| Formula | Case | Method | Remark | Initial-state gallium 1s core-electron binding energy minus its mean value in the film without defects [eV] | Defect-induced initial-state shift in the Ga 1s binding energy of the same atom [eV] |
|---|---|---|---|---|---|
| In-Ga-Zn oxide (amorphous, 1:2:1 metal atomic ratio) | Ga atom (bonded to 4 O; 3.41 Å from the defect) at interstitial H (charge -1; as a hydroxyl; nearest metals Zn at 2.4 Å, Ga at 2.5 Å, Zn at 2.6 Å, Ga at 2.7 Å and Zn at 2.7 Å) | r²SCAN | not checked against measurements; a learned potential made the glass; it may ionize in a larger cell; metals trap two of the electrons, and in HSE06 such forms are almost never as stable as charge +1; without the cell's charged background, about 0.2 eV higher per unit of positive charge; with the core hole its sign may differ | 0.04 | -0.14 |
| InGaZnO4 quenched into the amorphous state at 270 K ps⁻¹ | Ga atom (neighbours O at 1.84, 1.86, 2.09 and 2.16 Å; H at 1.66 Å; nearest metal In at 3.03 Å; 1.66 Å from the defect) at an O vacancy holding one H (charge +1; as H on metal; the missing O was bonded to 2 In and 1 Ga; nearest metals Ga at 1.9 Å, In at 2.3 Å, In at 2.6 Å, Zn at 2.8 Å and In at 3.1 Å) | r²SCAN | not checked against measurements; a learned potential made the glass; without the cell's charged background, about 0.2 eV higher per unit of positive charge; with the core hole its sign may differ | 0.72 | 0.41 |
| non-crystalline In-Ga oxide of metal composition In:Ga = 1:1 | Ga atom (bonded to 4 O; 2.89 Å from the defect) at an O vacancy (charge +2; the missing O was bonded to 1 In and 3 Ga; nearest metals In at 2.0 Å, Ga at 2.3 Å, Ga at 2.5 Å, Ga at 2.6 Å and Ga at 2.9 Å) | r²SCAN | not checked against measurements; a learned potential made the glass; without the cell's charged background, about 0.2 eV higher per unit of positive charge; with the core hole its sign may differ | 0.54 | 0.37 |
| In-Ga-Zn oxide (amorphous, 1:3:2 metal atomic ratio) | Ga atom (bonded to 5 O; 2.62 Å from the defect) at an O vacancy holding two H (charge +2; as one H on metal and a hydroxyl; the missing O was bonded to 2 In, 1 Ga and 1 Zn; nearest metals Ga at 1.7 Å, In at 2.2 Å, Zn at 2.6 Å, In at 2.7 Å and Ga at 3.7 Å) | r²SCAN | not checked against measurements; a learned potential made the glass; without the cell's charged background, about 0.2 eV higher per unit of positive charge; with the core hole its sign may differ | 0.21 | 0.41 |
| non-crystalline Ga-Zn oxide of metal composition Ga:Zn = 2:1 | Ga atom (bonded to 4 O; 3.27 Å from the defect) at an O vacancy (charge +2; the missing O was bonded to 3 Ga; nearest metals Ga at 2.2 Å, Ga at 2.2 Å, Ga at 2.8 Å, Ga at 3.3 Å and Zn at 3.4 Å) | r²SCAN | not checked against measurements; a learned potential made the glass; includes a lasting rearrangement of the glass; without the cell's charged background, about 0.2 eV higher per unit of positive charge; with the core hole its sign may differ | 0.27 | 0.11 |
| non-crystalline In-Ga oxide of metal composition In:Ga = 1:2 | Ga atom (bonded to 5 O; 3.11 Å from the defect) at interstitial H (charge -1; as H on metal; nearest metals Ga at 1.5 Å, In at 3.0 Å, In at 3.0 Å, Ga at 3.1 Å and Ga at 3.2 Å) | r²SCAN | not checked against measurements; a learned potential made the glass; usually not the lowest form at this charge; without the cell's charged background, about 0.2 eV higher per unit of positive charge; with the core hole its sign may differ | 0.05 | 0.00 |
| amorphous In-Ga-Zn oxide (In:Ga:Zn = 2:1:2) | Ga atom (bonded to 4 O; to 5 O without the defect; 3.05 Å from the defect) at an O vacancy (charge +2; the missing O was bonded to 2 In and 1 Zn; nearest metals In at 2.1 Å, In at 2.4 Å, Zn at 2.7 Å, Ga at 3.1 Å and Zn at 3.4 Å) | r²SCAN | not checked against measurements; a learned potential made the glass; without the cell's charged background, about 0.2 eV higher per unit of positive charge; with the core hole its sign may differ | 0.30 | 0.34 |
| In-Ga-Zn oxide (amorphous, 3:1:1 metal atomic ratio) | Ga atom (bonded to 4 O; 3.08 Å from the defect) at interstitial H (charge +1; as a hydroxyl; nearest metals In at 2.4 Å, In at 2.5 Å, In at 2.6 Å, Ga at 3.1 Å and In at 3.1 Å) | r²SCAN | not checked against measurements; a learned potential made the glass; without the cell's charged background, about 0.2 eV higher per unit of positive charge; with the core hole its sign may differ | 0.15 | 0.04 |